DFT results

bare C54-TiSi2(001), reaction RuCp2 → C10H9Ru* + H* (by C-H scission, with further changes of bonds; RuCp2 = bis(cyclopentadienyl)ruthenium), 1.57 nm² cell, gas at 10 Pa
functional: transition-state theory on r2SCAN+rVV10
remark: this method missed its lab check on sticking probabilities; a higher saddle may lie on the way; includes a rearrangement of the surface; other bonds change too; the adsorbed molecule has a nearly broken bond; the slab has a lower form
Arrhenius activation energy of the reaction from the adsorbed state (250 °C): 0.23 eV
log10 of the prefactor of the reaction from the adsorbed state in s⁻¹ (250 °C): 13.1
log10 of the rate constant of the reaction from the adsorbed state in s⁻¹ (250 °C): 10.9

cubic BiPdSe (space group P2$_{1}$3, No. 198), r2SCAN-optimized geometry
functional: PBEsol + Boltzmann transport with a constant mean free path
remark: the same calculation in r2SCAN missed its lab check; the mean Hall coefficient's sign depends on the scattering that is assumed
ordinary weak-field Hall coefficient at 295 K (negative if electron-like): 6.79 ×10⁻¹⁰ m³/C

amorphous In-Ga-Zn-O (In:Ga:Zn = 2:1:1), O atom (bonded to 2 In and 2 Zn; 3.34 Å from the defect) at an O vacancy (charge 0; the missing O was bonded to 2 In and 2 Zn; nearest metals Zn at 1.6 Å, In at 1.9 Å, In at 2.2 Å, Zn at 2.4 Å and In at 3.5 Å)
functional: DFT (r2SCAN)
remark: not checked against measurements; a learned potential made the glass; with the core hole its sign may differ
initial-state O 1s binding-energy shift (relative to its element's mean in the defect-free film): 0.21 eV
initial-state O 1s binding-energy shift (relative to the same atom without the defect): 0.12 eV

a-GaZnO (Ga:Zn = 5:1), O atom (bonded to 3 Ga; to 2 Ga and 1 Zn without the defect; 3.00 Å from the defect) at interstitial H (charge -1; as H on metal; nearest metals Ga at 1.5 Å, Ga at 1.8 Å, Ga at 3.0 Å, Ga at 3.1 Å and Ga at 3.2 Å)
functional: LAK on r2SCAN geometries
remark: such values missed their lab check; a learned potential made the glass; usually not the lowest form at this charge; the sign means little, as η is near 1
quadrupole coupling C_Q of ¹⁷O: -3.50 MHz

wurtzite-type GaN with yttrium substituted on 33.3% of the cation sites, (0001) film, ε$_{xx}$ = ε$_{yy}$ = -2%, single SQS cell (Ga$_{32}$Y$_{16}$N$_{48}$)
functional: DFT (r2SCAN)
remark: not checked against measurements
lattice constant a: 3.337 Å
lattice constant c: 5.428 Å

clean Mo(110) surface, reaction Mo(PhEt)2 → Mo(PhEt)* + PhEt* (Mo(PhEt)2 = bis(ethylbenzene)molybdenum) at a full inhibitor layer of 3-hexyne (bound by hexyne → C6H9* + ½ H2; 3.3 per nm²), 1.54 nm² supercell
functional: r2SCAN+rVV10
remark: not checked against measurements; a structure isn't fully relaxed; a surface atom is drawn up, over an unknown barrier; from a constrained structure, not a true saddle; its electronic state is in doubt; the inhibitors move aside, over an unknown barrier
transition-state energy (relative to the separated reactants): 7.92 eV
shift of the transition-state energy by the inhibitor (inhibited less uninhibited surface, each at its best site): 11.18 eV

diamond cubic Si (space group Fd-3m), Se on Si's site next to interstitial H, net spin 0 μB at charge +1 and 1 μB at charge 0
functional: DD-r2SCAN
remark: depends on the cell's size; from an extrapolated curve; such barriers missed their lab check, and real ones can be far lower
classical capture barrier from the configuration-coordinate curves (electron capture at charge +1): 0.05 eV

orthorhombic CuS$_{2}$ (space group Pnnm, No. 58)
functional: DFT (r2SCAN)
remark: not checked against measurements
share of the projected density of states at the Fermi level (Cu s orbitals): 1 %
share of the projected density of states at the Fermi level (Cu p orbitals): 2 %
share of the projected density of states at the Fermi level (Cu d orbitals): 32 %
share of the projected density of states at the Fermi level (S s orbitals): 1 %
share of the projected density of states at the Fermi level (S p orbitals): 63 %
share of the projected density of states at the Fermi level (S d orbitals): 1 %

the reaction TaCp(CO)4* → Ta(CO)4* + (Cp)* on Al-terminated Al3Ta(110)
functional: harmonic transition-state theory on rev-vdW-DF2
remark: this method missed its lab check on barriers
log10 of the forward rate constant in s⁻¹ (200 °C): 6.0
log10 of the forward rate constant in s⁻¹ (300 °C): 7.3
log10 of the forward rate constant in s⁻¹ (400 °C): 8.3
log10 of the backward rate constant in s⁻¹ (300 °C, per site at unit coverages): -3.3
log10 of the reaction probability per collision from the gas (300 °C): -3.9

GaEt3 adsorbed on bare Pt(111), adsorbed without dissociation, 0.94/nm²
functional: rev-vdW-DF2
remark: the same calculation in r2SCAN+rVV10 missed its lab check; at best metastable, as a reacted form is lower in r2SCAN+rVV10
adsorption energy (negative if bound): -1.18 eV

α-cristobalite SiO2(101) with 4.9 single silanols per nm², Sn atom (bonded to 4 O, and to 2 O of the surface) of intact adsorbed Sn(OMe)4, coverage 0.61 per nm²
functional: r2SCAN+rVV10
shortest bond length Sn-O: 1.98 Å
longest bond length Sn-O: 2.00 Å
shortest bond length Sn-O (to the surface): 2.30 Å
longest bond length Sn-O (to the surface): 2.41 Å
height above the adsorbate-free surface's top heavy atom: 1.4 Å

gaseous ReO2Cl, name: chlorodioxorhenium
functional: binary-encounter-Bethe (BEB) theory on Hartree-Fock orbitals with an ωB97M-V threshold
remark: not checked against measurements; Hartree-Fock's electronic state may differ from DFT's
total electron-impact ionization cross section at 100 eV: 9.16 Å²
total electron-impact ionization cross section at 200 eV: 7.72 Å²
total electron-impact ionization cross section at 500 eV: 4.75 Å²
total electron-impact ionization cross section at 1000 eV: 2.94 Å²

solid Sn4(C5H2F6O4)2 (C5H2F6O4 has SMILES [O-]C([O-])(CC([O-])([O-])C(F)(F)F)C(F)(F)F), molecular crystal, SG I41/a, 2 f.u./primitive cell
functional: r2SCAN+rVV10//rev-vdW-DF2
remark: the same calculation in rev-vdW-DF2 missed its lab check on differences between like compounds
static sublimation energy (no vibrations): 155.9 kJ/mol
sublimation enthalpy at 298 K (estimated as the static energy minus 2RT): 150.9 kJ/mol

OZn, Al atom occupying a Zn lattice site, charge +1, atom: O with 1 Al at 1.79 Å and 3 Zn at 2.05 to 2.06 Å, 1.8 Å from the defect
functional: HSE06 ΔSCF on r2SCAN geometries
remark: such values missed their lab check
core-level O 1s binding-energy shift (relative to the perfect crystal): 1.06 eV

SiHI$_{3}$ adsorbed on δ-Ni$_{2}$Si(100) (b < a < c setting) with Ni termination
functional: detailed balance with unit sticking on rev-vdW-DF2
remark: this method missed its lab check on binding energies; some starts fell apart, so it may be short-lived
log10 of the desorption rate constant in s⁻¹ (200 °C): -8.3
log10 of the desorption rate constant in s⁻¹ (300 °C): -3.9
log10 of the desorption rate constant in s⁻¹ (400 °C): -0.8

CHCC(O)CCHCHC adsorbed on the Ir (111) facet
functional: rev-vdW-DF2
net Bader charge on the adsorbate: -0.83 e
work function change on adsorption (one adsorbate per 1.03 nm²): -0.10 eV
highest harmonic wavenumber of the adsorbate: 3042 cm-1

splitting of MoO(OH)* into MoO* and OH* on the tetragonal MoSi$_{2}$(112) surface with silicon as the outermost layer
functional: optB88-vdW//rev-vdW-DF2
remark: the same calculation in rev-vdW-DF2 missed its lab check
activation barrier from the adsorbed reactant: 0.88 eV

thermal ALD of Ru on Ru(0001) from RuOF4, then NH3, doses: 10 Pa for 2 s then 100 Pa for 10 s, with 5 s purges
functional: a mean-field microkinetic model on rev-vdW-DF2 (worse than guessing on published processes)
remark: this model missed its lab check; whether it grows is reversed if a metal atom can join or leave the film with one halogen; no growth of Ru, with solid RuO2 favoured; that may be false, as this functional puts deposition too far uphill
net Ru growth per cycle (200 °C): 0.00 atoms/nm²
net Ru growth per cycle (300 °C): 0.00 atoms/nm²

reaction Rh(cod)Cp(g) + 1/4 CH3CH2OH(g) → Rh(s) + cod(g) + CpH(g) + 1/4 CH2CO(g), cod: 1,5-cyclooctadiene
functional: rev-vdW-DF2
remark: this method missed its lab check, putting depositions too far uphill
electronic reaction energy: 0.80 eV
reaction free energy with each gas at 1 bar (200 °C): -0.18 eV
reaction free energy with each gas at 1 bar (300 °C): -0.38 eV
reaction free energy with each gas at 1 bar (400 °C): -0.56 eV

atomic I on the mixed Al/Ni-terminated NiAl(110) surface
functional: detailed balance with unit sticking on optB88-vdW//rev-vdW-DF2
remark: the same calculation in rev-vdW-DF2 missed its lab check on binding energies
log10 of the desorption rate constant in s⁻¹ (200 °C): -14.2
log10 of the desorption rate constant in s⁻¹ (300 °C): -9.3
log10 of the desorption rate constant in s⁻¹ (400 °C): -5.9

amorphous In2O3, O atom (bonded to 3 In; 2.65 Å from the defect) at interstitial H (charge +1; as a hydroxyl; nearest metals In at 2.6 Å, In at 2.6 Å, In at 2.7 Å, In at 3.1 Å and In at 3.3 Å)
functional: LAK on r2SCAN geometries
remark: such values missed their lab check; a learned potential made the glass
quadrupole coupling C_Q of ¹⁷O: 4.48 MHz

amorphous-phase CaMgSi$_{2}$O$_{6}$, reaction Si-O + H2O → Si-OH + H-O of one molecule with one Si-O bond, single reaction site picked for a low TS: breaking bond 1.7 Å, first shell of attacked Si 5 O, first shell of leaving O 2 Si, angle at leaving atom 126°
functional: PBE0-D3(BJ) on r2SCAN+rVV10 geometries
remark: not checked against measurements; a learned potential made the glass; other bonds change too; the search is unsure in glasses with a metal
energy of the molecule beside the bond before it reacts (relative to the free gas and the empty glass): -0.56 eV

an adlayer of atomic P on Si-terminated CoSi2(111), 1.12 nm² cell
functional: rev-vdW-DF2
work function (8.1 per nm²): 5.23 eV
mean Bader charge per adsorbate (8.1 per nm²): -0.39 e
work function (10.8 per nm²): 5.17 eV
mean Bader charge per adsorbate (10.8 per nm²): -0.31 e
work function (13.5 per nm²): 4.95 eV
mean Bader charge per adsorbate (13.5 per nm²): -0.20 e

a-InGaZnO$_{4}$ (low density, 4.75 g/cc), nearest metal to an H on metal at an O vacancy holding two H (charge +2)
functional: DFT (r2SCAN)
remark: such values missed their lab check; a learned potential made the glass
size of the quadrupole coupling C_Q of ⁷¹Ga (mean over 6 sites where that is Ga): 17.7 MHz
size of the quadrupole coupling C_Q of ⁷¹Ga (lowest of 6 sites where that is Ga): 10.9 MHz
size of the quadrupole coupling C_Q of ⁷¹Ga (highest of 6 sites where that is Ga): 32.3 MHz
scatter (1σ) of the size of the quadrupole coupling C_Q of ⁷¹Ga (over 6 sites where that is Ga): 7.9 MHz